BaCd in Pm-3m / r2SCAN / theoretical Eg: 0.00 eV
Gd4CO4 in R-3m / PBE / theoretical Eg: 0.22 eV
1,3,5-triazine (C3H3N3) in R-3c / r2SCAN+rVV10 / theoretical Eg: 3.28 eV
chalcopyrite MgSiN2 / r2SCANh / theoretical Eg: 4.77 eV; vs measured: MgSiN2 (Pna21): band gap 5.6 eV (X-ray emission and absorption)
Li5Mn4O10 in P1 / r2SCAN+U / theoretical Eg: 1.82 eV
CsRbBr2 in R-3m / G0W0 with spin-orbit coupling / theoretical Eg: 7.14 eV
K2PoO3 in Cm / HSE06 / theoretical Eg: 4.16 eV
Lu2(CN2)3 in R32 / HSE06 / theoretical Eg: 4.92 eV